DFT results

cluster of 6 Ru atoms on freestanding single-layer MoS2 with one S vacancy per 16 top-layer S sites, best structure from the search, no reaction with the substrate
functional: HSE06+D3(BJ)//r2SCAN+rVV10
remark: the same calculation in r2SCAN+rVV10 missed its lab check; each separated part has a vacancy of its own; rests on an intact structure that is metastable against reacting with the surface
energy to split into adsorbed clusters of 4 and 2 atoms: 0.71 eV

6-atom iridium cluster on the (0001) surface of cobalt, best structure from the search, no reaction with the substrate
functional: r2SCAN+rVV10
remark: this method missed its lab check; a larger cell may hold a lower, longer shape; rests on an intact structure that is metastable against reacting with the surface
energy to split into adsorbed clusters of 4 and 2 atoms: 1.96 eV

Mo6 cluster adsorbed on clean GaN(10-10), best structure from the search, no reaction with the substrate
functional: HSE06+D3(BJ)//r2SCAN+rVV10
remark: the same calculation in r2SCAN+rVV10 missed its lab check; a larger cell may hold a lower, longer shape; rests on an intact structure that is metastable against reacting with the surface; the program warned about an electronic state; the flat form isn't level
energy to split into adsorbed clusters of 4 and 2 atoms: 2.07 eV

6-atom molybdenum cluster on the (111) surface of rhodium, best structure from the search, no reaction with the substrate
functional: RPBE
remark: the same calculation in r2SCAN+rVV10 missed its lab check; rests on an intact structure that is metastable against reacting with the surface
energy to split into adsorbed clusters of 4 and 2 atoms: 0.98 eV

Ir_6 cluster on the clean α-MoO3(010) surface, best structure from the search, no reaction with the substrate
functional: DFT-PBEsol
remark: the same calculation in r2SCAN+rVV10 missed its lab check; rests on an intact structure that is metastable against reacting with the surface
energy to split into adsorbed clusters of 4 and 2 atoms: 1.39 eV

a 6-atom Rh cluster on α-cristobalite SiO2(101) with 4.9 F per nm², lowest form found, unreacted with the surface
functional: HSE06+D3(BJ)//r2SCAN+rVV10
remark: the same calculation in r2SCAN+rVV10 missed its lab check; rests on an intact structure that is metastable against reacting with the surface
energy to split into adsorbed clusters of 4 and 2 atoms: 4.48 eV

6-atom Pt cluster on bare β-Mo2N(001), best structure from the search, no reaction with the substrate
functional: DFT-PBEsol
remark: the same calculation in r2SCAN+rVV10 missed its lab check; rests on an intact structure that is metastable against reacting with the surface
energy to split into adsorbed clusters of 4 and 2 atoms: 1.84 eV
energy to split into adsorbed clusters of 3 and 3 atoms: 1.02 eV

a 6-atom Ta cluster on TiN(111), with a full layer of O in the places of the next N, lowest form found, unreacted with the surface
functional: RPBE
remark: the same calculation in r2SCAN+rVV10 missed its lab check; a much lower form may have been missed; a larger cell may hold a lower, longer shape; rests on an intact structure that is metastable against reacting with the surface; an idealized termination
energy to split into adsorbed clusters of 4 and 2 atoms: 3.84 eV

a 6-atom Ru cluster on Si(111), with one CH3 on each top Si atom, lowest form found, unreacted with the surface
functional: HSE06+D3(BJ)//r2SCAN+rVV10
remark: the same calculation in r2SCAN+rVV10 missed its lab check; a much lower form may have been missed; rests on an intact structure that is metastable against reacting with the surface; the program warned about an electronic state
energy to split into adsorbed clusters of 4 and 2 atoms: 4.92 eV

a 6-atom Ru cluster on bare RuO2(110), lowest form found, unreacted with the surface
functional: RPBE
remark: the same calculation in r2SCAN+rVV10 missed its lab check; rests on an intact structure that is metastable against reacting with the surface; the slab's magnetism may be an artefact
energy to split into adsorbed clusters of 4 and 2 atoms: 2.99 eV
energy to split into adsorbed clusters of 3 and 3 atoms: 3.50 eV

a 6-atom Cu cluster on Mo(110), with half a layer of O in threefold hollows (2×1), lowest form found, unreacted with the surface
functional: RPBE
remark: the same calculation in r2SCAN+rVV10 missed its lab check; a larger cell may hold a lower, longer shape; rests on an intact structure that is metastable against reacting with the surface
energy to split into adsorbed clusters of 4 and 2 atoms: 0.17 eV

6-atom ruthenium nucleus on the surface of monolayer MoSe2, best structure from the search, no reaction with the substrate
functional: HSE06+D3(BJ)//r2SCAN+rVV10
remark: the same calculation in r2SCAN+rVV10 missed its lab check; rests on an intact structure that is metastable against reacting with the surface; its magnetic state differs between methods
energy to split into adsorbed clusters of 4 and 2 atoms: 3.27 eV

6-atom iron nucleus on the surface of monolayer WSe2, best structure from the search, no reaction with the substrate
functional: r2SCAN+rVV10
remark: this method missed its lab check; a much lower form may have been missed; rests on an intact structure that is metastable against reacting with the surface
energy to split into adsorbed clusters of 4 and 2 atoms: 3.64 eV

6-atom Cu cluster on bare bixbyite In2O3(111), best structure from the search, no reaction with the substrate
functional: rev-vdW-DF2
remark: the same calculation in r2SCAN+rVV10 missed its lab check; rests on an intact structure that is metastable against reacting with the surface
energy to split into adsorbed clusters of 4 and 2 atoms: 0.73 eV